DFT results

formula  case  method  remark  result
near-interface Si dangling bond with two C and one N back-bonds at nitrided SiO2 on 4H-SiC(11-20)  0.6 Å into the 4H-SiC from interface 1, total charge 0, reaction: Si• + HF → Si-F + H  LC-ωPBE + transition-state theory with a kT/h prefactor  one path at one site in one model; not checked against measurements  decadic logarithm of the forward rate constant in 1/s, corrected for zero-point energy, at 125 °C 5.1; decadic logarithm of the forward rate constant in 1/s, corrected for zero-point energy, at 400 °C 8.5
intact Ga–O bond near the amorphous Al2O3/amorphous InGaZnO4 interface  2.3 Å into the amorphous InGaZnO4 from interface 1, total charge 0, reaction: among the atoms of Ga-O + HF, a step that breaks Ga-O and O-H and forms O-H  RPBE + transition-state theory with a kT/h prefactor  one path at one site in one model; a more direct path may be much lower; not checked against measurements  decadic logarithm of the forward rate constant in 1/s, corrected for zero-point energy, at 125 °C 7.8; decadic logarithm of the forward rate constant in 1/s, corrected for zero-point energy, at 400 °C 10.1; log10 of the ZPE-corrected reverse rate constant in s⁻¹ at 125 °C 7.6; log10 of the ZPE-corrected reverse rate constant in s⁻¹ at 400 °C 10.0
SiO2 layer on Si(001)  Si dangling bond (backed by three Si, a model of the Pb1 centre) near the interface, 0.6 Å into the Si from interface 2, total charge 0, reaction: Si-H → bare Si + H in a nearby bond  r2SCAN + transition-state theory with a kT/h prefactor  one path at one site in one model; the same calculation in HSE06 missed its lab check  decadic logarithm of the forward rate constant in 1/s, corrected for zero-point energy, at 125 °C -18.3; decadic logarithm of the forward rate constant in 1/s, corrected for zero-point energy, at 400 °C -5.3; log10 of the ZPE-corrected reverse rate constant in s⁻¹ at 125 °C 5.5; log10 of the ZPE-corrected reverse rate constant in s⁻¹ at 400 °C 8.7
Ge DB backed by three O atoms near the Ge(001)/GeO2 interface  3.7 Å into the amorphous GeO2 from interface 2, total charge 0, reaction: Ge-H + H′2 → Ge-H′ + HH′  RPBE + transition-state theory with a kT/h prefactor  one path at one site in one model; not checked against measurements  decadic logarithm of the forward rate constant in 1/s, corrected for zero-point energy, at 125 °C -29.4; decadic logarithm of the forward rate constant in 1/s, corrected for zero-point energy, at 400 °C -11.9
Si• with Ge, O and Si back bonds near the interface of HfO2/SiO2 on Si0.75Ge0.25(001) coherently strained to Si  0.6 Å into the Si0.75Ge0.25 from interface 1, the upper (001) face of Si0.75Ge0.25 against SiO2, total charge +1, reaction: Si-H + H in a bond of the channel → bare Si + H2  HISS + transition-state theory with a kT/h prefactor  one path at one site in one model; the same calculation in HSE06 missed its lab check  decadic logarithm of the forward rate constant in 1/s, corrected for zero-point energy, at 125 °C 1.8; decadic logarithm of the forward rate constant in 1/s, corrected for zero-point energy, at 400 °C 6.6; log10 of the ZPE-corrected reverse rate constant in s⁻¹ at 125 °C 2.7; log10 of the ZPE-corrected reverse rate constant in s⁻¹ at 400 °C 7.1
As_2O≡Ga• centre near the interface of Al2O3 on Ga-terminated GaAs(001)  0.5 Å into the GaAs from interface 2, the lower cation-terminated (001) face of GaAs against Al2O3, total charge +1, reaction: Ga-H + H on an anion → bare Ga + H2  HISS + transition-state theory with a kT/h prefactor  one path at one site in one model; not checked against measurements  decadic logarithm of the forward rate constant in 1/s, corrected for zero-point energy, at 125 °C 1.6; decadic logarithm of the forward rate constant in 1/s, corrected for zero-point energy, at 400 °C 6.4; log10 of the ZPE-corrected reverse rate constant in s⁻¹ at 125 °C 9.8; log10 of the ZPE-corrected reverse rate constant in s⁻¹ at 400 °C 11.3
oxygen atom at a regular site near the amorphous Al2O3/amorphous InGa3Zn2O8 interface  1.2 Å into the amorphous Al2O3 from interface 2, total charge +1, reaction: O-H → H on another O, sought towards the channel's middle  HSE06 + transition-state theory with a kT/h prefactor  one path at one site in one model; not checked against measurements  decadic logarithm of the forward rate constant in 1/s, corrected for zero-point energy, at 125 °C 3.2; decadic logarithm of the forward rate constant in 1/s, corrected for zero-point energy, at 400 °C 7.4
O vacancy close to the SiO2/GaN interface for the two polar orientations of GaN  1.2 Å into the amorphous SiO2 from interface 1, the Ga face, (0001), of GaN against SiO2, total charge +1, reaction: H in the O vacancy → the vacancy + H on a nearby anion  r2SCAN + transition-state theory with a kT/h prefactor  one path at one site in one model; not checked against measurements  decadic logarithm of the forward rate constant in 1/s, corrected for zero-point energy, at 125 °C -16.7; decadic logarithm of the forward rate constant in 1/s, corrected for zero-point energy, at 400 °C -4.4